DFT results

zircon-type HfSiO4, erbium on the hafnium site (ErHf) by r2SCAN => distance from the Er atom to its nearest neighbour, O (charge 0) 2.14 Å, displacement of the Er atom from the lattice site (charge 0) 0.10 Å